Relaxed structures from a DFT study of Si on Hf's site next to Si on Hf's site in HfSiO4 (I41/amd)

They can include metastable forms, forms that only their symmetry keeps from distorting, and reference structures, such as a clean host or a free molecule. Many lattices were held, and may come from another functional. Learned potentials proposed many of the starting structures, and made any amorphous part.

A supercell with the defect (14 Hf, 64 O and 18 Si atoms, charge +3, net moment 3 μB), relaxed in r2SCAN:
96
Lattice="-6.5812 -6.5812 -5.9708 -6.5812 6.5812 5.9708 -6.5812 6.5812 -5.9708" pbc="T T T"
O -13.151 0.376 -10.829
Si -13.17 1.575 -9.759
Si -10.97 -0.291 -9.132
O -11.795 1.181 -8.793
O -14.29 1.579 -8.618
Hf -9.719 1.914 -8.065
O -10.056 -0.363 -7.773
O -16.474 3.708 -7.836
O -9.924 3.842 -7.766
O -9.946 -2.949 -7.631
O -12.961 3.517 -7.365
Si -9.904 -1.68 -6.701
Hf -13.193 1.62 -6.693
Si -16.512 4.905 -6.717
Si -9.855 5.085 -6.733
O -11.09 1.728 -6.304
O -8.654 1.696 -6.271
O -15.149 4.781 -5.811
O -17.795 4.913 -5.776
O -8.674 -1.551 -5.658
O -11.176 5.137 -5.7
O -11.107 -1.601 -5.612
O -8.705 4.974 -5.634
Hf -6.602 4.884 -5.326
Hf -6.59 -1.646 -5.247
Si -9.893 1.667 -5.192
O -6.501 -3.747 -4.766
O -6.557 0.432 -4.817
O -13.124 0.481 -4.815
O -6.574 2.856 -4.801
O -13.229 6.994 -4.82
O -13.478 2.905 -4.741
Si -14.779 3.939 -4.505
O -16.518 6.876 -4.242
O -9.883 0.452 -4.128
O -9.892 2.886 -4.138
O -9.871 6.997 -4.141
Hf -9.879 -1.636 -3.721
Si -13.185 1.631 -3.689
Si -6.552 1.637 -3.729
Hf -9.91 4.933 -3.671
Si -13.14 8.254 -3.716
O -5.343 -1.621 -3.369
O -7.783 -1.697 -3.337
O -7.798 4.89 -3.348
O -5.383 5.044 -3.258
O -14.459 4.807 -3.199
O -11.839 4.916 -3.143
O -11.944 1.697 -2.667
O -5.329 1.716 -2.67
O -14.378 8.207 -2.663
O -11.934 8.189 -2.654
O -14.376 1.625 -2.608
O -7.767 1.603 -2.631
Si -6.545 -1.761 -2.284
Hf -9.852 8.234 -2.272
Hf -9.871 1.625 -2.232
Hf -3.279 1.714 -2.197
Si -13.137 4.912 -2.236
Si -6.7 4.914 -2.198
O -3.267 -0.349 -1.87
O -9.843 -0.438 -1.813
O -9.775 3.69 -1.782
O -9.803 6.161 -1.812
O -6.658 -0.386 -1.374
O -13.223 6.154 -1.178
O -13.266 10.262 -1.203
O -13.177 3.715 -1.116
O -6.599 3.709 -1.146
O -6.603 6.139 -1.146
Hf -13.16 1.639 -0.752
Hf -6.559 1.665 -0.752
Si -9.853 4.938 -0.751
Hf -13.116 8.192 -0.715
O -8.646 8.202 -0.388
O -4.531 1.547 -0.283
O -2.063 1.619 -0.303
O -11.063 1.656 -0.337
O -11.07 8.297 -0.324
O -8.604 1.591 -0.239
O -11.08 4.953 0.308
O -8.656 4.962 0.351
Si -9.836 8.235 0.706
Si -9.874 1.649 0.754
Si -3.282 1.633 0.755
Hf -6.577 4.943 0.783
O -6.557 2.865 1.172
O -9.518 9.516 1.725
O -3.266 2.855 1.815
O -9.901 7.087 1.818
O -9.871 2.815 1.89
Hf -9.888 5.018 2.176
O -7.82 4.933 2.631
O -5.385 4.934 2.659
Si -6.612 4.924 3.716
O -6.645 6.145 4.772

A supercell with the defect (14 Hf, 64 O and 18 Si atoms, charge +3, net moment 3 μB), relaxed in HSE06:
96
Lattice="-6.5812 -6.5812 -5.9708 -6.5812 6.5812 5.9708 -6.5812 6.5812 -5.9708" pbc="T T T"
O -13.146 0.375 -10.833
Si -13.174 1.57 -9.76
Si -10.973 -0.283 -9.13
O -11.797 1.18 -8.797
O -14.292 1.565 -8.621
Hf -9.721 1.918 -8.06
O -10.063 -0.365 -7.773
O -16.467 3.708 -7.842
O -9.908 3.843 -7.772
O -9.951 -2.953 -7.625
O -12.96 3.5 -7.377
Si -9.907 -1.682 -6.7
Hf -13.199 1.627 -6.693
Si -16.514 4.901 -6.721
Si -9.833 5.084 -6.743
O -11.086 1.733 -6.307
O -8.657 1.699 -6.272
O -15.161 4.774 -5.8
O -17.801 4.909 -5.787
O -8.677 -1.551 -5.66
O -11.191 5.134 -5.74
O -11.104 -1.601 -5.606
O -8.71 4.973 -5.625
Hf -6.591 -1.646 -5.254
Hf -6.602 4.883 -5.332
Si -9.894 1.671 -5.19
O -6.506 -3.754 -4.769
O -6.554 0.436 -4.821
O -13.124 0.487 -4.811
O -6.574 2.854 -4.804
O -13.211 6.997 -4.808
O -13.484 2.898 -4.739
Si -14.782 3.932 -4.499
O -16.523 6.879 -4.24
O -9.884 0.458 -4.125
O -9.898 2.888 -4.134
O -9.885 6.997 -4.134
Hf -9.874 -1.637 -3.722
Si -13.188 1.631 -3.682
Si -6.556 1.638 -3.73
Hf -9.909 4.934 -3.652
Si -13.144 8.288 -3.7
O -7.779 -1.692 -3.351
O -5.34 -1.625 -3.375
O -7.793 4.896 -3.344
O -5.385 5.053 -3.257
O -14.442 4.798 -3.2
O -11.826 4.911 -3.139
O -11.95 1.695 -2.66
O -5.338 1.715 -2.663
O -14.382 8.208 -2.664
O -14.377 1.628 -2.6
O -7.76 1.596 -2.624
O -11.939 8.199 -2.65
Si -6.546 -1.798 -2.308
Hf -9.852 8.233 -2.275
Hf -9.871 1.625 -2.232
Hf -3.279 1.717 -2.19
Si -13.119 4.907 -2.236
Si -6.697 4.93 -2.198
O -3.262 -0.349 -1.873
O -9.839 -0.443 -1.816
O -9.759 3.69 -1.778
O -9.8 6.158 -1.806
O -6.678 -0.409 -1.37
O -13.213 6.15 -1.176
O -13.27 10.264 -1.204
O -13.174 3.716 -1.108
O -6.595 3.725 -1.144
O -6.598 6.145 -1.139
Hf -6.564 1.705 -0.767
Hf -13.161 1.641 -0.747
Si -9.846 4.934 -0.748
Hf -13.113 8.19 -0.708
O -8.648 8.204 -0.39
O -4.546 1.529 -0.276
O -2.076 1.615 -0.303
O -11.055 1.655 -0.342
O -11.067 8.294 -0.326
O -8.595 1.579 -0.231
O -11.071 4.948 0.312
O -8.653 4.963 0.356
Si -9.835 8.232 0.705
Si -9.87 1.647 0.752
Si -3.293 1.628 0.757
Hf -6.571 4.957 0.79
O -6.561 2.869 1.165
O -9.515 9.507 1.727
O -3.275 2.851 1.815
O -9.901 7.087 1.819
O -9.868 2.81 1.89
Hf -9.884 5.019 2.17
O -7.813 4.937 2.628
O -5.385 4.935 2.66
Si -6.61 4.925 3.718
O -6.65 6.142 4.776

A supercell with the defect (14 Hf, 64 O and 18 Si atoms, charge +3, net moment 3 μB), relaxed in PBEsol:
96
Lattice="-6.5812 -6.5812 -5.9708 -6.5812 6.5812 5.9708 -6.5812 6.5812 -5.9708" pbc="T T T"
O -13.132 0.375 -10.829
Si -13.177 1.583 -9.754
Si -10.988 -0.288 -9.144
O -11.801 1.192 -8.778
O -14.303 1.561 -8.608
Hf -9.711 1.915 -8.075
O -10.061 -0.355 -7.779
O -16.474 3.715 -7.836
O -9.898 3.845 -7.794
O -9.918 -2.946 -7.656
O -13.02 3.479 -7.412
Si -9.907 -1.673 -6.707
Hf -13.186 1.598 -6.7
Si -16.499 4.921 -6.721
Si -9.924 5.061 -6.683
O -11.091 1.731 -6.323
O -8.646 1.706 -6.274
O -15.117 4.809 -5.832
O -17.784 4.938 -5.764
O -8.673 -1.538 -5.655
O -8.662 4.981 -5.664
O -11.112 -1.609 -5.612
O -11.112 4.978 -5.577
Hf -6.613 4.883 -5.318
Hf -6.6 -1.64 -5.225
Si -9.896 1.676 -5.199
O -6.516 -3.737 -4.771
O -6.567 0.431 -4.815
O -13.117 0.468 -4.828
O -13.462 2.902 -4.76
O -6.553 2.861 -4.81
O -13.188 7.01 -4.843
Si -14.767 3.936 -4.527
O -16.103 2.948 -4.252
O -16.51 6.888 -4.241
O -9.898 0.454 -4.13
O -9.88 2.891 -4.127
O -9.839 7.036 -4.118
Hf -9.879 -1.624 -3.725
Si -13.184 1.622 -3.695
Si -6.573 1.642 -3.72
Hf -9.91 4.963 -3.737
Si -13.137 8.208 -3.738
O -5.354 -1.64 -3.372
O -7.808 4.881 -3.366
O -7.797 -1.677 -3.333
O -5.386 5.017 -3.271
O -14.463 4.817 -3.208
O -11.835 4.891 -3.101
O -11.946 1.704 -2.658
O -5.332 1.711 -2.662
O -14.384 1.615 -2.606
O -7.794 1.641 -2.637
O -14.369 8.199 -2.642
O -11.936 8.202 -2.632
Si -6.557 -1.725 -2.253
Hf -9.861 8.239 -2.271
Hf -9.861 1.648 -2.236
Hf -3.286 1.692 -2.184
Si -13.165 4.913 -2.213
Si -6.711 4.882 -2.196
O -9.845 -0.422 -1.824
O -3.33 -0.361 -1.846
O -9.819 3.709 -1.801
O -9.83 6.178 -1.828
O -6.482 -0.381 -1.35
O -13.234 6.159 -1.159
O -13.251 10.265 -1.193
O -13.199 3.713 -1.096
O -6.606 3.682 -1.128
O -6.604 6.123 -1.148
Hf -13.156 1.639 -0.755
Si -9.875 4.957 -0.754
Hf -6.57 1.593 -0.712
Hf -13.117 8.203 -0.727
O -8.642 8.19 -0.391
O -8.64 1.625 -0.292
O -4.512 1.624 -0.303
O -2.049 1.617 -0.31
O -11.087 1.665 -0.342
O -11.073 8.293 -0.326
O -11.098 4.964 0.325
O -8.668 4.971 0.352
Si -9.883 1.665 0.744
Si -9.835 8.23 0.711
Si -3.276 1.659 0.756
Hf -6.586 4.923 0.771
O -6.576 2.881 1.191
O -3.254 2.884 1.825
O -9.904 7.086 1.845
O -9.871 2.831 1.888
Hf -9.886 5.013 2.199
O -5.378 4.936 2.649
O -7.822 4.96 2.628
Si -6.606 4.922 3.714
O -6.619 6.149 4.783

A supercell with the defect (14 Hf, 64 O and 18 Si atoms, charge +3, net moment 3 μB), relaxed in RPBE:
96
Lattice="-6.5812 -6.5812 -5.9708 -6.5812 6.5812 5.9708 -6.5812 6.5812 -5.9708" pbc="T T T"
O -13.141 0.369 -10.826
Si -13.171 1.579 -9.758
Si -10.971 -0.302 -9.149
O -11.789 1.184 -8.795
O -14.301 1.56 -8.62
Hf -9.711 1.917 -8.073
O -10.047 -0.35 -7.78
O -16.468 3.714 -7.821
O -9.913 3.848 -7.779
O -9.927 -2.933 -7.667
O -13 3.482 -7.403
Si -9.906 -1.67 -6.712
Hf -13.185 1.597 -6.699
Si -16.494 4.922 -6.711
Si -9.936 5.069 -6.68
O -11.095 1.729 -6.314
O -8.644 1.704 -6.265
O -15.091 4.834 -5.845
O -17.772 4.918 -5.751
O -8.67 -1.541 -5.666
O -8.679 4.987 -5.662
O -11.114 -1.605 -5.623
O -11.152 4.95 -5.588
Hf -6.608 4.88 -5.325
Hf -6.602 -1.639 -5.224
Si -9.896 1.674 -5.2
O -6.507 -3.734 -4.763
O -6.567 0.427 -4.805
O -13.121 0.473 -4.82
O -6.563 2.863 -4.802
O -13.197 6.948 -4.812
O -13.447 2.937 -4.747
Si -14.765 3.961 -4.534
O -16.113 2.984 -4.267
O -16.497 6.855 -4.262
O -9.896 0.45 -4.137
O -9.886 2.896 -4.14
O -9.85 7.027 -4.135
Hf -9.879 -1.624 -3.719
Si -13.186 1.638 -3.7
Si -6.575 1.643 -3.72
Hf -9.905 4.96 -3.732
Si -13.132 8.188 -3.737
O -5.354 -1.632 -3.364
O -7.802 4.881 -3.358
O -7.799 -1.675 -3.313
O -5.361 4.996 -3.261
O -14.494 4.857 -3.215
O -11.865 4.907 -3.127
O -11.944 1.712 -2.672
O -5.333 1.718 -2.671
O -14.375 8.181 -2.661
O -14.39 1.62 -2.62
O -7.797 1.634 -2.642
O -11.93 8.194 -2.643
Hf -9.858 8.244 -2.27
Si -6.553 -1.729 -2.245
Hf -9.864 1.643 -2.234
Hf -3.291 1.706 -2.185
Si -13.191 4.93 -2.226
Si -6.696 4.878 -2.199
O -9.857 -0.419 -1.81
O -3.338 -0.35 -1.831
O -9.833 3.714 -1.801
O -9.831 6.183 -1.82
O -6.473 -0.396 -1.328
O -6.601 6.121 -1.156
O -13.243 6.166 -1.168
O -13.263 10.261 -1.206
O -13.201 3.716 -1.126
O -6.606 3.675 -1.138
Hf -13.157 1.636 -0.76
Si -9.876 4.961 -0.755
Hf -6.571 1.588 -0.717
Hf -13.115 8.203 -0.724
O -8.638 8.197 -0.379
O -8.633 1.609 -0.276
O -4.521 1.619 -0.286
O -2.046 1.633 -0.303
O -11.087 1.668 -0.331
O -11.076 8.305 -0.314
O -11.104 4.968 0.313
O -8.667 4.963 0.342
Si -9.835 8.251 0.715
Si -9.881 1.651 0.75
Si -3.275 1.662 0.756
Hf -6.585 4.914 0.77
O -6.576 2.854 1.189
O -3.249 2.887 1.819
O -9.902 7.097 1.836
O -9.875 2.826 1.883
Hf -9.891 5.02 2.197
O -7.83 4.956 2.633
O -5.379 4.924 2.653
Si -6.61 4.922 3.71
O -6.616 6.152 4.767
